When an initially bare α-Al2O3(0001) slab carrying 7.3 adsorbed HF per nm² (surface area of 1.37 nm² per cell) is calculated with r2SCAN+rVV10 (remark: a rebuilt layer, which a real surface needn't reach), the LUMO level of the upper half of the slab relative to vacuum is -1.31 eV.